{"compound": "the reaction RhCl3* → RhCl2* + Cl* on Rh(111) precovered with 11.9 Al per nm²", "system": "1.01 nm² cell", "method": "rev-vdW-DF2", "remark": "this method missed its lab check on clean surfaces' barriers; the search may have missed a lower arrangement of the layer; no saddle, as the path falls straight to the products; a reactant or product has no intact minimum", "energy of the proposed path's top relative to the gas-phase reactant [eV]": -2.73}